- Ca2(CO3)F2 (Pbcn): DFT-r2SCAN formation energy -3.10 eV/atom
- monoclinic LaNbO4, at 300 K: DFT-r2SCAN median free path (heat carriers) 5.1 nm, median speed (heat carriers) 2.7 km/s, median lifetime (heat carriers) 2.2 ps